Calculated properties

We ran HSE03 on Sn3In5AuCu3 (Cm, monoclinic) and found that its density of states within about 0.4 eV of the Fermi energy is 0.302 states/eV per atom.
We ran DFT-LDA on Tc2Ba6N6O (R-3, rhombohedral) and found that its density of states within about 0.4 eV of the Fermi energy is 0.600 states/eV per atom.
When W2Mo2P5As3 (Cm) (at 6 GPa) is calculated with SCAN, the density of states within about 0.4 eV of the Fermi energy is 0.181 states/eV per atom.
We ran DFT (PBEsol) on Al6NiRhCo4 (Imm2, orthorhombic) (+0.5% [001] uniaxial strain) and found that its density of states within about 0.4 eV of the Fermi energy is 0.515 states/eV per atom, its spin polarisation in the vicinity of the Fermi level is 5.95 %, its highest spin magnetic moment among all atomic sites is 0.188 Bohr magnetons, its E(ε) − E(0) is 0.232 meV per atom and its uniaxial stress (tension positive) is 1.221 GPa.
When CoSrF4 (Cmcm, orthorhombic) is calculated with r2SCAN meta-GGA, the density of states within about 0.4 eV of the Fermi energy is 0.421 states/eV per atom, the spin polarisation in the vicinity of the Fermi level is -100 % and the highest spin magnetic moment among all atomic sites is 2.749 Bohr magnetons.
When VLi3Se4 (Imm2, orthorhombic) is calculated with vdW-DF-cx, the density of states within about 0.4 eV of the Fermi energy is 0.190 states/eV per atom, the spin polarisation in the vicinity of the Fermi level is -13.88 % and the highest spin magnetic moment among all atomic sites is 0.671 Bohr magnetons.
We ran vdW-DF on Rh2Cr (Pnma, orthorhombic) and found that its density of states within about 0.4 eV of the Fermi energy is 0.938 states/eV per atom.
We ran r2SCAN meta-GGA on BiGaInCoLa (P1, triclinic) and found that its density of states within about 0.4 eV of the Fermi energy is 0.343 states/eV per atom and its energy per atom referenced to the Pmmm atomic arrangement is 52.23 meV per atom.